Computed values

compound, symmetry, system, functional, remark, result
α-cristobalite SiO2(101) at a single-silanol coverage of 4.9 groups/nm², -, "etch step (*NH)Si(CH3)3 + HF(g) + H2O(g) → *NH2 + H2O(g) + SiF(CH3)3(g) (HF breaking the last Si-N back bond, with H2O as the proton's relay), lateral cell size: 1.63 nm²", HSE06-D3(BJ)//r2SCAN+rVV10 with a CCSD(T) cluster correction, not checked against measurements; a better way to the gas may need less, total desorption energy of the two gaseous products 1.18 eV
TaSi2, P6222, O trapped at a vacancy of Ta, r2SCAN, not checked against measurements, log10 of the vacancy-to-host-atom ratio at which half of the oxygen is trapped at 100 °C -24.9; log10 of the vacancy-to-host-atom ratio at which half of the oxygen is trapped at 400 °C -14.1; log10 of the vacancy-to-host-atom ratio at which half of the oxygen is trapped at 800 °C -9.0
gas-phase ion-pair formation e⁻ + YCl3(PMe3) → YCl2(PMe3)⁺ + Cl⁻ + e⁻, -, -, r2SCAN-D4//ωB97X-D3(BJ), not checked against measurements, thermochemical threshold Eth(0 K) 7.36 eV
individual In atom on the (110) surface of Nb, -, -, transition-state theory on r2SCAN+rVV10, this method missed its lab check on barriers, jump rate per path along the easiest diffusion direction at 25 °C 8.3e+09 s⁻¹; jump rate per path along the easiest diffusion direction at 100 °C 2.2e+10 s⁻¹
isolated slab with 6 metal-atom layers built from bulk ferroelectric Pca21 Hf0.5Zr0.5O2 in the (001) orientation, -, "P ∥ c, Hf/Zr layer-ordered, 1×2 supercell, passivated by 2 OH⁻ on the +P face and 2 H⁺ on the −P face, 2 Dy_Hf + 1 V_O per 53 Å², dopants in the top cation layer of the +P face", PBEsol on r2SCAN+rVV10 geometries, not checked against measurements; includes a lasting rearrangement of the host, E_sol per Dy (bixbyite Dy2O3 → monoclinic HfO2) -0.253 eV per Dy
"Cl-substituted Zn2SnO4 (P4122) (1.56% O-site substitution, [Cl] = 7.7×10²⁰ cm⁻³)", -, "periodic array of neutral dopants, site beside 3 Zn and 1 Sn, at the undoped r2SCAN lattice, no spin-orbit coupling", r2SCAN, the same calculation in HSE06 missed its lab check, calculated shift in bandgap energy from the undoped to the doped crystal (host-like band edges) 0.017 eV
"In-Ga-Zn oxide (amorphous, 3:1:1 metal atomic ratio)", -, "Zn atom (bonded to 4 O at 1.92 to 2.02 Å), undefected host, quenched structure no. 6", HSE06 on r2SCAN geometries, such values missed their lab check; a learned potential made the glass, nuclear quadrupole coupling constant C_Q of ⁶⁷Zn -15.1 MHz
rutile titanium dioxide, -, "ruthenium-for-titanium substitution (Ru_Ti), spin magnetic moments of 1 and 0 μB in charge states -1 and -2, respectively", r2SCAN, depends on the cell's size; such energies were too low in their lab check, vertical optical transition energy for electron ionization at q = -2 0.76 eV
zinc oxide, -, "molybdenum-for-zinc substitution (Mo_Zn), spin magnetic moments of 1 and 2 μB in charge states +3 and +2, respectively", DD-r2SCAN + one-dimensional multiphonon theory with HSE06 coupling, "from an extrapolated curve; other routes probably dominate; such values missed their lab check badly, and real capture can be far faster", "direct nonradiative multiphonon electron capture cross section at T = 300 K, initial charge state +3 3.5e-17 cm²"
Ta(110) with its terrace covered by 0.8 Cl per nm², -, "etch step *TaCl2 + *Cl → TaCl3(g) (the Ta is an adatom, and takes Cl from the terrace), in-plane supercell area: 1.23 nm2", r2SCAN+rVV10, the saddle may be that of another motion, atomic charge of the reacting Cl atom at the transition state from Bader analysis -0.75 e
bare Cu(111), -, "C atom (in CO; bonded to O, and to 3 Cu of the surface) of the adsorbed product of the step CoCp(CO)2 → Co(C5H5)(CO)* + CO*, coverage 1.14 per nm²", r2SCAN ΔSCF on r2SCAN+rVV10 geometries, "its lab check passed, but had no case like this; not fully relaxed in its magnetic state; the product may have lower forms", BE(C 1s) relative to the Fermi edge with single-line experimental calibration 285.65 eV
amorphous InGaO_x (In/Ga = 1/1), -, "In atom (with a share of the trapped electrons; neighbours O at 2.12, 2.15, 2.21 and 2.33 Å; nearest metal Ga at 2.63 Å; 1.85 Å from the defect) at an O vacancy (charge 0; the missing O was bonded to 1 In and 2 Ga; nearest metals Ga at 1.4 Å, In at 1.9 Å, Ga at 2.2 Å, In at 3.6 Å and Ga at 3.7 Å)", LAK ΔSCF on r2SCAN geometries, not checked against measurements; a learned potential made the glass, In 3d core-level shift (CLS) from the mean In binding energy in the pristine film -0.42 eV
β-Si3N4(0001) with 6.0 NH2 and 6.0 NH per nm², -, "band of the symmetric N-H stretch of hydrogen-bonded NH2 bonded to Hf and Si (one mode per cell) at the reacting site after the step N-HfCl3* + N2H4 → N-HfCl2(NHNH2)* + HCl (earlier: HfCl4 binds at N-H and loses Cl as HCl), 1.5 nm² cell", PBEsol, "not checked against measurements; the product may have lower forms; rough, from few k-points", total in-plane IR intensity per cell (both components added) 160 km/mol
ZrC, Fm-3m, Na migration by the interstitial mechanism, r2SCAN, -, "QB(Na, TS) from Bader charge analysis 0.70 e; μ(Na) at the transition state 0 Bohr magnetons; relaxation volume at the saddle point 19.2 Å^3; closest Na-C contact in the saddle-point configuration 2.02 Å; closest Na-Zr contact in the saddle-point configuration 2.15 Å"
amorphous GaZnO_x (Ga/Zn = 1/1), -, "O atom (bonded to 1 Ga and 3 Zn at 1.85 to 2.12 Å), undefected host, quenched structure no. 8", r2SCAN, "such values missed their lab check; a learned potential made the glass; the sign means little, as η is near 1", C_Q(¹⁷O) 2.55 MHz; EFG tensor asymmetry 0.97
HfSSe-over-HfS2 heterostructure (Se-Hf-S upward) with a top-layer displacement of 1/6 along the long cell diagonal relative to AbC CaB stacking, -, "commensurate cell strained to a common lattice, A/B/C lettering from the lowest plane up, upper case for anions, AbC AbC at a shift of 1/3", r2SCAN+rVV10, not checked against measurements, interlayer sliding energy measured from the AbC AbC registry 48.22 meV per unit cell; d_int (distance between the layers' facing atomic planes) 3.427 Å; ΔV (top vacuum − bottom vacuum) 45.0 mV
clean In0.5Ga0.5As(110) surface, -, "etch step COF2(g) → COF (on 1 As) + F (on 1 In) (COF2 breaking its C-F bond), lateral cell size: 1.46 nm²", RPBE//r2SCAN+rVV10, not checked against measurements; the alloy is an ordered stand-in; the path starts from an adduct; the saddle covers only a later part of the step, forward barrier from the adsorbed state 0.03 eV; TS energy relative to isolated reactants 0.25 eV; overall Ea (max. rise from any state to a later state) 0.25 eV
α-AlF3(01-12) at its sixfold-coordinated site, -, "reaction Al* + 3 F* + 2 Hhfac(g) → Al vacancy + AlF(hfac)2(g) + 2 HF(g) at a top Al atom (originally bonded to 6 F), in-plane supercell area: 1.92 nm2", ωB97M-V//r2SCAN+rVV10, r2SCAN+rVV10 missed its lab check on which materials etch, energy of the overall reaction per atom removed 4.44 eV
WCl5/H2O thermal ALD process for W on W(110), -, "doses: 10 Pa for 2 s then 100 Pa for 10 s, with 5 s purges", a mean-field microkinetic model on RPBE//rev-vdW-DF2 (worse than guessing on published processes), "this model missed its lab check; saturation is unsure, as dense layers rebuild the surface; etching; that may be false, as this functional puts deposition too far uphill; etching may be this functional's error", net W growth per cycle at 400 °C -0.73 atoms/nm²
reaction TiI4(g) + 3/2 Si2H6(g) → TiSi2(s) + SiI4(g) + 9/2 H2(g), -, -, CCSD(T) with measured sublimation enthalpies and rev-vdW-DF2's formation energy of the solid, -, ΔH_298K for the reaction -1.03 eV
O substituting for C close to the interface of SiO2 with the polar 4H-SiC surfaces, -, "4H-SiC(000-1) C face against SiO2, interface 2, 3.6 Å into the 4H-SiC, 4 Si nearest neighbours", HSE06, one site in one model; this method missed its lab check, "(+2/0) charge transition level above the VBM of 4H-SiC 1.47 eV; +2/0 charge-transition level with respect to the 4H-SiC CBM, positive below it 1.66 eV; (+2/0) charge transition level above the VBM of amorphous SiO2 3.88 eV; E_CBM(a-SiO2) − ε(+2/0) 3.59 eV"
"Si(100)-p(2×2) (clean, buckled dimers)", -, "gain peak (mostly the bend of CH bonded to two C and Hf) in the infrared difference spectrum (after less before, reacting groups only, field normal to the surface, 20 cm-1 line width) of the step HfCp(NMe2)3 → Hf(C5H5)(NMe2)2* + NMe2*, slab model with a cell area of 1.2 nm²", r2SCAN+rVV10, the product may have lower forms, vibrational frequency in the harmonic approximation 1034 cm-1
clean NiSi(010) surface (indexed in Pnma with b as the shortest axis), -, "C atom (bonded to 3 H and C; 3.8 Å above the adsorbate-free surface's top heavy atom; one of 2 alike) of intact adsorbed SiH2(NEt2)2, at a coverage of 0.44/nm²", RPBE ΔSCF on r2SCAN+rVV10 geometries, "its lab check passed, but had no case like this; the thin slab distorts; the surface is metastable, as it has a lower form", BE(C 1s) relative to the Fermi edge with single-line experimental calibration 284.88 eV
gaseous Al(SiH3)Cl, -, name: chloro(silyl)aluminium, binary-encounter-Bethe (BEB) theory on G0W0 levels//ωB97X-D3(BJ), not checked against measurements, electron energy E_max at peak ionization cross section 56 eV